Simulation summary

HfWSi2C4 [P3m1], P3m1 order with 30% unlike pairs | MS-PBEl | average DOS within approximately ±0.4 eV of the Fermi level 0.312 states/eV per atom | E − E(P3m1 order, 20% unlike pairs) 31.34 meV per atom
ordered Sc$_{2}$GeTe$_{0.25}$Se$_{0.75}$ [#166], lattice parameters set to Sc$_{8}$Si$_{4}$TeSe$_{3}$ values | r²SCAN | average DOS within approximately ±0.4 eV of the Fermi level 0.189 states/eV per atom | ν (Hill average) 0.244 | v$_{L}$ (polycrystal) 5.446 km s⁻¹ | transverse acoustic velocity v$_{T}$ in polycrystalline form 3.167 km s⁻¹ | Debye temperature (elastic) 377.3 K
UB$_{12}$ (uranium dodecaboride) [#225] | r2SCAN+D3(BJ) | average DOS within approximately ±0.4 eV of the Fermi level 0.264 states/eV per atom
Ba4 Bi1 O6 [#167] | LDA | average DOS within approximately ±0.4 eV of the Fermi level 0.234 states/eV per atom
Ge3 La4 Se3 Y2 [#12] | PBEsol | average DOS within approximately ±0.4 eV of the Fermi level 0.403 states/eV per atom
Nb1 S8 Ta2 Ti1 [#10], +1.8% shear, axes [100] and [001] | optB88-vdW | average DOS within approximately ±0.4 eV of the Fermi level 0.496 states/eV per atom
Ga1 Hg1 V1 Zn1 [#38] | vdW-DF-cx | average DOS within approximately ±0.4 eV of the Fermi level 0.612 states/eV per atom
Ge4 Nd1 Rh6 [#187], at 16 gigapascals | BLYP | average DOS within approximately ±0.4 eV of the Fermi level 0.384 states/eV per atom
Al1 Cu3 Ga1 Hf2 Ni1 [#156], at 7.5 gigapascals | r²SCAN | average DOS within approximately ±0.4 eV of the Fermi level 0.381 states/eV per atom
Ca1 Cu4 O6 Pb1 [#25] | WC | average DOS within approximately ±0.4 eV of the Fermi level 0.331 states/eV per atom
PtMn [P4/mmm] | PBEsol+SOC (remark: doubtful: the run may have ended in a false, metastable or unconverged electronic or spin state) | average DOS within approximately ±0.4 eV of the Fermi level 0.659 states/eV per atom
Mn5Si3-type Y$_{5}$Si$_{3}$ | PBEsol | average DOS within approximately ±0.4 eV of the Fermi level 0.680 states/eV per atom
MnNi2 [P21/m], -3% uniaxial strain along [100] | r²SCAN (remark: doubtful: the cells may be in different spin or electronic states, so their differences needn't come from the stated change) | average DOS within approximately ±0.4 eV of the Fermi level 1.076 states/eV per atom | maximum atom-resolved spin moment 3.581 Bohr magnetons
Ni3Pd3AgBi [Amm2], no spin | HSE06 | average DOS within approximately ±0.4 eV of the Fermi level 0.678 states/eV per atom
Sb2 Se3 Sn3 Te3 [#12] | PBEsol | average DOS within approximately ±0.4 eV of the Fermi level 0.343 states/eV per atom
Al2 Cu1 Ru1 [#123] | r²SCAN | average DOS within approximately ±0.4 eV of the Fermi level 0.417 states/eV per atom
C1 Ge3 Si2 [#156], at 8 gigapascals | HSE06 | average DOS within approximately ±0.4 eV of the Fermi level 0.070 states/eV per atom
Cu4SnGeTe6 [Cm], -1% uniaxial strain along [010] | LDA | average DOS within approximately ±0.4 eV of the Fermi level 0.229 states/eV per atom
TiCoSi [Pnma], +2% uniaxial strain along [100] | LAK | average DOS within approximately ±0.4 eV of the Fermi level 0.668 states/eV per atom
C1 Cr1 Hf1 N1 [#14] | HSE12s | average DOS within approximately ±0.4 eV of the Fermi level 0.085 states/eV per atom | degree of spin polarisation around E$_{F}$ 39.09 % | maximum atom-resolved spin moment 2.692 Bohr magnetons
Co1 Ge1 Nb1 [#62], +2.25% [001] uniaxial strain, lateral dimensions fixed | vdW-DF2 | average DOS within approximately ±0.4 eV of the Fermi level 0.657 states/eV per atom
Ag1 Pd2 Sn1 [#47] | PBEsol | average DOS within approximately ±0.4 eV of the Fermi level 0.473 states/eV per atom
TiNiPt2AlGa [Pmm2], Pmm2 order with 0% unlike pairs | HSE06 | average DOS within approximately ±0.4 eV of the Fermi level 0.491 states/eV per atom
VS [P63mc], spins up-up-down-down | r²SCAN | average DOS within approximately ±0.4 eV of the Fermi level 0.519 states/eV per atom | maximum atom-resolved spin moment 2.157 Bohr magnetons